With r²SCAN with independent particles and r²SCAN's gap, at long wavelengths, we obtain for rhodium vanadate (space group I4<sub>1</sub>md) (gap: own, wavelength: 589, thickness: 500) an independent-particle refractive index in the long-wavelength limit of 4.08 and a long-wavelength birefringence in the independent-particle approximation of 0.299.
Calculations on NaMgAl(CN2)F4 (space group Pnma, No. 62) (gap: HSE06, wavelength: 546, thickness: 500) with r²SCAN with independent particles and HSE06's gap, at long wavelengths yield an independent-particle refractive index in the long-wavelength limit of 1.56 and a long-wavelength birefringence in the independent-particle approximation of 0.339.
With r²SCAN+rVV10 with independent particles and HSE06's gap, at long wavelengths, we obtain for Rb<sub>2</sub>ZnO<sub>2</sub> (space group I4/mmm) (gap: HSE06, wavelength: 291, thickness: 500) an independent-particle refractive index in the long-wavelength limit of 1.70 and a long-wavelength birefringence in the independent-particle approximation of 0.180.
With r²SCAN+rVV10 with independent particles and G0W0's gap, at long wavelengths, we obtain for Nb<sub>3</sub>TeI<sub>7</sub> (space group P3m1) (gap: G0W0, wavelength: 1064, thickness: 500) an independent-particle refractive index in the long-wavelength limit of 3.00 and a long-wavelength birefringence in the independent-particle approximation of 0.219.
Calculations on LuAuO<sub>2</sub> (space group R-3m) (gap: HSE06, wavelength: 589, thickness: 500) with r²SCAN+rVV10 with independent particles and HSE06's gap, at long wavelengths yield an independent-particle refractive index in the long-wavelength limit of 2.33 and a long-wavelength birefringence in the independent-particle approximation of 0.175.
With r²SCAN+rVV10 with independent particles and G0W0's gap, at long wavelengths, we obtain for LiSrP (space group P4/nmm) (gap: G0W0, wavelength: 589, thickness: 100) an independent-particle refractive index in the long-wavelength limit of 2.58 and a long-wavelength birefringence in the independent-particle approximation of 0.031.
With r²SCAN with independent particles and G0W0's gap, at long wavelengths, we obtain for BaSnH (space group P2<sub>1</sub>/m) (gap: G0W0, wavelength: 1064, thickness: 500) an independent-particle refractive index in the long-wavelength limit of 3.48 and a long-wavelength birefringence in the independent-particle approximation of 0.734.
Calculations on MgTiCl<sub>6</sub> (space group R3) (gap: G0W0, wavelength: 238, thickness: 500) with r²SCAN+rVV10 with independent particles and G0W0's gap, at long wavelengths yield an independent-particle refractive index in the long-wavelength limit of 1.89 and a long-wavelength birefringence in the independent-particle approximation of 0.019.